ZnPd2MgBa [I-4m2, tetragonal]
functional: DFT-PBEsol
remark: without LO-TO splitting
highest Γ-point phonon frequency: 259 cm⁻¹